Calculated properties

crystal, space group, system, method, remark, defect formation energy [eV]
BaHfS3, Cmcm, "neutral Ba vacancy, 30-atom cell, from the pure elements", rSCAN, doubtful: it includes the strain energy of another functional's geometry, 6.79